DFT results

Formula; Symmetry; Theory; Total magnetic moment per atom [Bohr magnetons per atom]
CaHgCl₄; Pc, monoclinic; r2SCAN+rVV10; 0.0
SrAuZn; Pnma, orthorhombic; r2SCAN+rVV10; 0.0
Ca3Au6Ga5; Immm; r²SCAN; 0.0
CuIn₂; P4/mmm, tetragonal; PBEsol; 0.0